r2SCAN+rVV10 (on a learned potential's structures, which DFT didn't relax again where its forces were small, with any size correction from that potential's own relaxations) gives Na2CaCl4 (Pbam) (ion: Na, by: vacancy, directions: 1) a migration barrier for vacancy-mediated Na diffusion of 0.19 eV.